Formula; Symmetry; Case; Method; Calculated band gap Eg [eV]
Co₂NbZr₂; Immm, no. 71; +2.4% biaxial strain in the (001) plane; DFT-HSE06; 0.0
ordered Sc₀.₅Ga₀.₅N; Cm, no. 8; +2% uniaxial strain along [010]; DFT-r2SCAN; 2.2